[r2SCAN] CuNbO3 (space group C2/m) (remark: doubtful): average ε∞ = 5.780, long-wavelength index of refraction (isotropic average) = 2.404
[r2SCAN] SrMgO₂ (space group I4₁/amd): average ε∞ = 3.456, long-wavelength index of refraction (isotropic average) = 1.859, Δn (ne − no) = -0.053
[PBEsol] Sr2Ti2SnO8 (space group C2/m): average ε∞ = 4.328, long-wavelength index of refraction (isotropic average) = 2.080
[r2SCAN] Sr2TaNO3 (space group Cmcm), -3.6% biaxial strain in the (010) plane (remark: doubtful): average ε∞ = 5.212, long-wavelength index of refraction (isotropic average) = 2.283